Calculations on Ta3HfC4 [Pm-3m, #221] with DFT (r2SCAN) yield a DOS at EF with SOC of 0.27 per eV per atom and an E_coh (SOC) of 8.17 eV per atom.
Calculations on the (110) surface of ZnCa2Si2O7 [P-421m, #113] (Ca termination above 2 O, from the bulk band edges) with hybrid DFT (HSE06) yield an ionization energy of 7.10 eV.
Calculations on a substitutional In impurity at the Cd site in ordered Cd0.5Zn0.5S [Pna21, #33] with hybrid DFT (HSE06) (remark: further charges may be stable) yield a trap level Et − Ev (+/0) of 2.65 eV and a trap depth Ec − Et (+/0) of 0.03 eV.
Calculations on FeCO7S [P-1, #2] with r2SCAN+U+rVV10 yield an E_exf per unit area of 19.1 meV Å⁻², an E_exfoliation of 30 meV/atom, a monolayer ionization energy of 9.18 eV and an electron affinity of an isolated layer of 7.61 eV.
Calculations on a chemically disordered alloy of CuB0.375Ga0.625Se2 [I-42d, #122] with DFT (r2SCAN) yield a formation energy from the elements of -0.41 eV per atom.
Calculations on a chemically disordered alloy of SnTe0.25Se0.75 [Pnma, #62] with r2SCAN+rVV10 yield a heat of mixing of 9.6 meV/atom, an interaction parameter Ω of 0.102 eV per shared site, a theoretical density of 6.10 g/cc and a (V − V_Vegard)/V_Vegard of 0.6 %.
Calculations on a Sb vacancy defect in half-Heusler FeNbSb with r2SCAN with HSE06 band edges yield an emission FWHM at 300 K for hole capture in charge state -1 of 0.21 eV.
Calculations on the (21-34) surface of Sr3MoO6 [R-3] (ending in Sr over SrO6, Sr and 2 Mo, from the bulk band edges) with DFT (r2SCAN) yield an EA of 2.10 eV.
With r2SCAN+rVV10 with HSE06 band edges, we obtain for a H vacancy defect in C10H10Na2O8S2 [P21/c, #14] (site multiplicity 4, Wyckoff letter e, coordinates 0.32 0.24 0.87) a ZPL energy for hole capture by the -1 charge state of 3.34 eV, a Franck-Condon shift dFC for capture of a hole by a center of charge -1 of 0.88 eV, an average vibrational quantum for hole capture by a center of charge -1 of 105 meV, a classical barrier ΔEb for non-radiative hole capture in the -1 charge state of 1.72 eV, an emission peak energy for radiative hole capture in charge state -1 of 2.46 eV and an emission FWHM at 300 K for hole capture in charge state -1 of 0.73 eV.
Calculations on F on O's site next to P on Si's site in ZrSiO4 [I41/amd] with PBE0 yield an E_bind (positive = bound) for F_O• + P_Si• → (F_O-P_Si)•• of -1.16 eV.
Calculations on the (100) surface of ordered Hf0.25Ti0.75C [Pm-3m, #221] (Ti2C2 termination above HfTiC2 and, on the other side, HfTiC2 termination above Ti2C2) with DFT (r2SCAN) yield a mean E_surf of 1.75 J/m2 and an isotropic part of the mean tensile surface stress of 3.4 N/m.
With r2SCAN+U, we obtain for a chemically disordered alloy of Sr0.25Ca0.75V4O9 [P4/n, #85] an atomic volume of 12.5 Å^3/atom.
Calculations on Mg on Y's site in LaY3O6 [C2] (site 4c at 0.24 0.28 0.74) with r2SCAN with HSE06 band edges yield an unpaired-electron count n_unp at a net charge of +1 of 0.00, an unpaired-electron count n_unp at a net charge of 0 of 1 and an unpaired-electron count n_unp at a net charge of -1 of 0.00.
Calculations on H in an interstitial position in W2BaTeO9 [P21, #4] (at the allowed chemical potentials that minimize its formation energy) with r2SCAN with HSE06 band edges yield an energy of defect formation with the Fermi level at the gap centre of 0.40 eV.
With r2SCAN with HSE06 band edges, we obtain for a substitutional Al impurity at the Ti site in Ruddlesden-Popper Ti2Ca3O7 an unpaired-electron count n_unp at a net charge of +2 of 1, an unpaired-electron count n_unp at a net charge of +1 of 0.00, an unpaired-electron count n_unp at a net charge of 0 of 1 and an unpaired-electron count n_unp at a net charge of -1 of 0.00.
Calculations on a Na-on-Zn antisite in ZnNaPO4 [P21/c, #14] with r2SCAN with HSE06 band edges (remark: further charges may be stable) yield an emission linewidth at 300 K for electron capture by the 0 charge state of 0.81 eV.
Calculations on a substitutional Cr impurity at the Be site in BeSiAsP [I212121, #24] with hybrid DFT (HSE06) yield a trap level Et − Ev (+/0) of 0.54 eV, a trap depth Ec − Et (+/0) of 0.99 eV, a trap level Et − Ev (0/−) of 1.35 eV and a trap depth Ec − Et (0/−) of 0.18 eV.
With r2SCAN+rVV10, we obtain for CuAsO3 [Pmma, #51] a net magnetization of 0.00 μ_B/atom.
With DFT (r2SCAN), we obtain for the (0001) surface of Ta2MgSr3O9 [P-3m1, #164] (half a layer of Mg termination above SrO3) an unoccupied surface-state depth (Ec − Ess) of 0.75 eV and a scalar surface stress ½ Tr f (positive if tensile) of -1.1 N/m.
With DFT (r2SCAN), we obtain for the Mn–Ni antisite pair in B2 NiMn (charge: 0) a formation energy of a close antisite pair of 1.44 eV.
Calculations on the (100) surface of Tc2P3 [C2/m, #12] (P termination above P and P) with DFT (r2SCAN) yield a vertical relaxation of surface phosphorus (negative towards the centre of the slab) of 0.15 Å.
With DFT (r2SCAN), we obtain for the (210) surface of CoMoP [Pnma, #62] (P termination above Mo) a surface formation energy of 2.04 J/m2.
With r2SCAN with HSE06 band edges, we obtain for P on Si's site in Cu2ZnSiTeS3 [Cm] (in the growth that favours it most) a formation energy in the +1 charge state with the Fermi level at the valence band maximum of 1.63 eV, a formation energy in the 0 charge state with the Fermi level at the valence band maximum of 2.51 eV and a formation energy in the -1 charge state with the Fermi level at the valence band maximum of 3.60 eV.
Calculations on a Ca vacancy defect in AgAcCaTe3 [P21/m, #11] with r2SCAN+rVV10 with HSE06 band edges yield a trap level Et − Ev (−/2−) of 0.48 eV and a trap depth Ec − Et (−/2−) of 1.00 eV.
Calculations on the (100) surface of FeNb4Ta5 [P4/mmm, #123] (5 Ta termination above Nb4Fe) with DFT (r2SCAN) yield an E_vac − EF of 3.76 eV.
With r2SCAN+rVV10, we obtain for the (130) surface of InNaK2Sb2 [Cmce, #64] (K termination above Sb, K, NaIn, Sb, K and Sb, from the bulk band edges) an EA of 1.81 eV.
Calculations on the (110) surface of ZnMnAl4Se8 [P-4] (ending in ZnAlSe2 (out of ZnMnAl2Se4) over Al2Se4, from the bulk band edges) with r2SCAN+rVV10 yield an ionization energy of 6.55 eV.
With PBE0, we obtain for Li in an interstitial position complexed with a substitutional C impurity at the O site in monoclinic HfO2 a trap level Et − Ev (+/0) of 3.02 eV and a trap level Et − Ev (0/−) of 3.22 eV.
Calculations on a Si interstitial in Al2Si2O7 [C2/c, #15] with r2SCAN with HSE06 band edges yield an unpaired-electron count n_unp at a net charge of +4 of 0.00, an unpaired-electron count n_unp at a net charge of +3 of 1, an unpaired-electron count n_unp at a net charge of +2 of 0.00, an unpaired-electron count n_unp at a net charge of 0 of 0.00, an unpaired-electron count n_unp at a net charge of -1 of 1 and an unpaired-electron count n_unp at a net charge of -2 of 0.00.
With DFT (r2SCAN), we obtain for the (011) surface of parakeldyshite (Na2ZrSi2O7) [P-1] (ending in Na over O) a vertical relaxation of surface sodium (negative towards the centre of the slab) of -0.11 Å.
Calculations on interstitial Si in moganite (SiO2) [C2/c] (in the growth that favours it most) with r2SCAN with HSE06 band edges (remark: further charges may be stable) yield a formation energy in the -2 charge state with the Fermi level at the valence band maximum of 17.49 eV.
Calculations on SnCrInF6 [P3m1, #156] with r2SCAN+U+rVV10 yield a calculated band gap energy Eg of the free-standing monolayer of 3.32 eV and a calculated lowest spin-allowed direct gap of the isolated layer of 3.54 eV.